trigonal RbFe(SO4)2 (P-3) was studied in r²SCAN+U and HSE06, where its low-frequency dielectric constant equals 7.9. Within r²SCAN+SOC, electrons in Li4SrP2 (R-3m) is found to have an absolute Seebeck coefficient S(T = 300 K) at doping level N = 1e+18 cm⁻³ of -524 μV K⁻¹, an absolute Seebeck coefficient S(T = 300 K) at doping level N = 1e+19 cm⁻³ of -328 μV K⁻¹, an absolute Seebeck coefficient S(T = 300 K) at doping level N = 1e+20 cm⁻³ of -147 μV K⁻¹ and an absolute Seebeck coefficient S(T = 300 K) at doping level N = 1e+21 cm⁻³ of -42 μV K⁻¹. CrSiAsO (Pmc21) (at 300 K) was studied in r²SCAN, where its lattice thermal conductivity κL equals 2.4 W/(m·K), its isotopically pure lattice thermal conductivity equals 2.4 W/(m·K), its phonon thermal conductivity κph in grains of size 100 nm equals 1.8 W/(m·K), its thermal diffusivity of the lattice equals 1.1 mm²/s, its isochoric heat capacity Cv equals 2.14 MJ/(m³ K) and its heat-capacity-weighted mean anharmonic linewidth relative to frequency (%) equals 2.4. Electron transport in monoclinic ThTe3 (P21/m) was studied in r²SCAN+SOC (remark: The undoped crystal's own electrons and holes change the coefficient by 10 μV/K or more up to 10¹⁸ per cm³ at 600 K and up to 10¹⁹ at 900 K, and the second set's often at heavier doping and lower temperature too. Those values hang on the gap, and on giving electrons and holes the same relaxation time. r2SCAN usually makes a gap too narrow. HSE06 gives these bands a gap of 0.76 eV), where its absolute Seebeck coefficient S(T = 300 K) at doping level N = 1e+18 cm⁻³ equals -558 μV K⁻¹, its absolute Seebeck coefficient S(T = 300 K) at doping level N = 1e+19 cm⁻³ equals -361 μV K⁻¹, its absolute Seebeck coefficient S(T = 300 K) at doping level N = 1e+20 cm⁻³ equals -176 μV K⁻¹ and its absolute Seebeck coefficient S(T = 300 K) at doping level N = 1e+21 cm⁻³ equals -47 μV K⁻¹.